First-principles data

Within HSE06+D3(BJ), a scandium-for-vanadium substitution in 1T-vanadium disulfide [P-3m1] (1 in 9) (remark: doubtful: the k-mesh, or the interpolation on it, may be too coarse) is found to have a net spin magnetisation per cell of 7.96 μ_B. TaV5W6 (001) [Immm] (19.6 Å film) was studied in r2SCAN+SOC, where its DOS near EF (about ±0.2 eV) equals 0.849 states/eV per atom. A neutral interstitial hydrogen atom in Y2LuAlO6 [R-3] (30-atom cell, from the pure elements) was studied in PBEsol, where its formation energy E_f equals 2.70 eV. Within r²SCAN, the (100) surface of Pd5Zn2Al [I4/mmm] (8.0 Å film) is found to have a surface formation energy of 1.54 J m⁻².